MnZn3Se4 (space group No. 121); DFT-r2SCAN; vibrational free energy (50 K) 28 meV/atom; vibrational free energy (100 K) 23 meV/atom; vibrational free energy (200 K) 1 meV/atom; vibrational free energy (298 K) -31 meV/atom; vibrational free energy (600 K) -175 meV/atom; vibrational free energy (1000 K) -425 meV/atom
In2AuCa (space group No. 63); DFT-r2SCAN; vibrational free energy (50 K) 19 meV/atom; vibrational free energy (100 K) 12 meV/atom; vibrational free energy (200 K) -16 meV/atom; vibrational free energy (298 K) -56 meV/atom; vibrational free energy (600 K) -222 meV/atom; vibrational free energy (1000 K) -503 meV/atom
MoYB4 (space group No. 55); DFT-r2SCAN; vibrational free energy (50 K) 89 meV/atom; vibrational free energy (100 K) 88 meV/atom; vibrational free energy (200 K) 83 meV/atom; vibrational free energy (298 K) 73 meV/atom; vibrational free energy (600 K) 10 meV/atom; vibrational free energy (1000 K) -127 meV/atom
Cu2In2Se3S (space group C2); DFT-r2SCAN; vibrational free energy (50 K) 27 meV/atom; vibrational free energy (100 K) 21 meV/atom; vibrational free energy (200 K) -2 meV/atom; vibrational free energy (298 K) -36 meV/atom; vibrational free energy (600 K) -185 meV/atom; vibrational free energy (1000 K) -441 meV/atom